| Formula | System | Theory | Remark | Result |
|---|---|---|---|---|
| near-interfacial V_O defect with one H atom added, a-La2O3 on a-HfO2 | 0.5 Å into the amorphous HfO2 from interface 1 | DFT (r2SCAN) | one site in one model; the glass itself may hold the carrier; the same calculation in HSE06 missed its lab check | thermodynamic transition level ε(+1/-1) relative to the valence band maximum of amorphous La2O3 3.53 eV |
| V_O near the a-La2O3/a-SiO2 interface | 0.5 Å into the amorphous La2O3 from interface 1 | TASK | one site in one model; a metastable level in HSE06; a nearby site is lower; a lower state of another sort isn't counted; includes a wider rearrangement of the stack; a lower structure may be missing; the same calculation in HSE06 missed its lab check | thermodynamic transition level ε(+2/+1) relative to the valence band maximum of amorphous La2O3 3.46 eV |